Compound  Symmetry  Case  Functional  Remark  log₁₀ Dtr of Zr (or upper bound) at 1500 K for a vacancy fraction of 2% on its sublattice (universal-potential MD) [cm²/s]
Mn5Si3-type Zr5Si3  P63/mcm  element: Zr, temperature: 1500, vacancies: 2  PET-MAD, by classical dynamics  an upper limit  -8.44